Computed values

With r2SCAN+rVV10, we obtain for the reaction As-Se + HCl → As-Cl + H-Se of one molecule with one As-Se bond in As2Se3 with an amorphous structure (precursor state, intact molecule beside a representative 2.42 Å bond in a 100° As–Se–As bridge, target As bound to 3 Se, departing Se to 2 As) (remark: a learned potential made the glass) a Bader charge of the attacked As of 0.53 e, a Bader charge of the leaving Se of -0.35 e, a Bader charge of the molecule's Cl of -0.43 e and a Bader charge of the transferred H of 0.32 e.